Computed values

crystal, symmetry, case, theory, remark, result
SrMg2Au4Al, R-3m, "neutral Al interstitial, 32-atom cell", PBEsol, -, density of states within about 0.4 eV of the Fermi level 0.344 states/eV per atom
NbWS3Te, "Pm, #6", -, r2SCAN-L, -, density of states within about 0.4 eV of the Fermi level 0.454 states/eV per atom
CrRhNi2, "F222, #22", "neutral Ni vacancy (site 2 of 2), periodic cell with 32 atoms", PBEsol, -, density of states within about 0.4 eV of the Fermi level 1.254 states/eV per atom; largest spin moment on one atom 1.439 μB
HfZrTi2Al3, Amm2, -, HSE06, -, density of states within about 0.4 eV of the Fermi level 0.427 states/eV per atom
Pt2Pd8Bi, "C2/m, #12", -, HSEsol, -, density of states within about 0.4 eV of the Fermi level 0.824 states/eV per atom
ZnSbN, Cm, "Al substituting for Zn (site 2 of 2), 1 in 10", LDA, "doubtful: the average over energy may be far from the value at the Fermi level itself, and can even change the other way", density of states within about 0.4 eV of the Fermi level 0.171 states/eV per atom
NbPt, P4/mmm, -, r2SCAN+rVV10, -, density of states within about 0.4 eV of the Fermi level 0.580 states/eV per atom
Ti3Se4, "P63/m, #176", "C on the Se site (6-fold site), 1/16 substitution", GFN1-xTB (tight binding), "doubtful: the average over energy may be far from the value at the Fermi level itself, and can even change the other way", density of states within about 0.4 eV of the Fermi level 2.522 states/eV per atom
Zr2V3Ir, "P63/mmc, #194", "Hf on the Zr site, x_Hf = 25%", LDA, -, density of states within about 0.4 eV of the Fermi level 1.065 states/eV per atom
B2 RhIn, -, "Nb on the Rh site, 1/16 substitution", HSE06, -, density of states within about 0.4 eV of the Fermi level 0.352 states/eV per atom
MgY4AuZn2, "R-3m, #166", -, HSE06, -, density of states within about 0.4 eV of the Fermi level 0.569 states/eV per atom
Fe5B2Si, I4/mcm, "Ag substituting for Si, 1 in 4", HISS, -, density of states within about 0.4 eV of the Fermi level 0.226 states/eV per atom; spin polarisation near the Fermi level -17.73 %; net spin moment of the cell 52.58 μB; largest spin moment on one atom 3.020 μB